DFT results

Be2Zn2Se3Te (space group Pmm2, No. 25); SevenNet-l3i5 (machine-learned potential); elastic Debye temperature 288.1 K
YScInGaN4 (space group P2/m, No. 10); SevenNet-l3i5 (machine-learned potential); elastic Debye temperature 472.0 K
AlInN2 (space group P-4m2, No. 115); r2SCAN; elastic Debye temperature 557.1 K
β-Mn2V2O7 (space group C2/m); PBE (remark: not the ground state); elastic Debye temperature 429.7 K
Sr2Pd4BiAsP2 (space group Amm2); SevenNet-0 (machine-learned potential); elastic Debye temperature 178.6 K
ScAlIn2O6 (space group R3); PBEsol; elastic Debye temperature 539.7 K
In3GaAs2Sb2 (space group Cm, No. 8); PET-MAD-S 1.6 (machine-learned potential); elastic Debye temperature 224.2 K
L10 PdAu; PBE; elastic Debye temperature 218.1 K
NaSbN2 (space group I-42d); PBEsol; elastic Debye temperature 348.1 K
In3PAsSb (space group Cm, No. 8); PET-OMAD-S (machine-learned potential); elastic Debye temperature 227.7 K
Al2AsSb (space group Pmm2); PET-OMat-S (machine-learned potential); elastic Debye temperature 323.3 K
Sc3AlN4 (space group Pm-3m, No. 221); PET-MAD-S 1.6 (machine-learned potential); elastic Debye temperature 951.4 K